* PtRh2(100) slab (Pnma), film 10.8 angstroms in thickness: HSE06 (remark: doubtful: it includes the strain energy of another functional's geometry) E_surf 2.3 J/m^2
* silica (SiO2) (P-1), point defect Mg_Si (site 2 of 2), 1 in every 12 substituted: LAK (remark: doubtful: it includes the strain energy of another functional's geometry) substitution energy E_sub 7.1 eV
* ZnAl2O4 spinel (Fd-3m), Co substituting for Zn, 1 in 4: CAM-B3LYP computed maximum gap around the Fermi energy 8.565 eV, computed HOMO-LUMO energy gap ΔEHL 8.565 eV, total spin moment ms of the cell 3 μB, maximum atom-resolved spin moment 2.682 μB
* B11 AgTi (P4/nmm), vanadium atom occupying a Ti lattice site, 1 in every 16 substituted: r2SCAN-L mean density of states in a window of roughly ±0.4 eV centred on EF 0.660 states/eV per atom
* ordered In0.625Al0.375As (Cm): r2SCAN a-axis length 27.54 Å, b-axis lattice constant 4.200 Å, lattice parameter c 7.278 Å
* zirconium monotelluride (ZrTe) (P-6m2), point defect Na_Zr, 2.78% Na doping: r2SCAN mean density of states in a window of roughly ±0.4 eV centred on EF 0.310 states/eV per atom
* AlGaAsSb(100) slab (Pmm2), film 10.5 angstroms in thickness: HISS computed minimum direct energy gap 1.623 eV
* IrMgLi2O4 (P2/m), point defect Va_Mg⁰, 32-atom supercell, referenced to the pure elements: rMS-RPBEl (remark: doubtful: it includes the strain energy of another functional's geometry) defect formation energy 4.7 eV
* CrB-type yttrium monosilicide, point defect In_Si, 1 in every 16 substituted: r2SCAN+SOC mean density of states in a window of roughly ±0.4 eV centred on EF 0.510 states/eV per atom
* ZnO (I4cm), (110) surface, 13.5 Å film: LDA (remark: doubtful: it includes the strain energy of another functional's geometry) E_surf 1.1 J/m^2
* Al3GaN2SbAs (Cm): PET-OMat-S (machine-learned potential) volume per atom 18 A^3/atom
* Ir2Cu3Al3 (P3m1), (11-20) surface, 6.2 Å film: r2SCAN ⟨dNN⟩ 2.449 Å, film thickness (nucleus to nucleus) 4.287 Å, minimum nearest-neighbour distance 2.353 Å
* Zr3CaN4 (P63/mmc), point defect Va_Zr⁰ (site 2 of 2), periodic cell with 48 atoms: BEEF-vdW mean density of states in a window of roughly ±0.4 eV centred on EF 0.217 states/eV per atom
* Mo4SSe3Te4 (P1): SCAN+rVV10 computed maximum gap around the Fermi energy 0.626 eV, computed HOMO-LUMO energy gap ΔEHL 0.626 eV
* VCoO4(110) slab (Cmcm), film 13.5 angstroms in thickness: MS-PBEl (remark: doubtful) electron affinity 4.5 eV
* Zn2CdMg3O6 (C222), point defect Va_Zn⁰, periodic cell with 48 atoms: BLYP+D3 total spin moment ms of the cell 2 μB, maximum atom-resolved spin moment 0.430 μB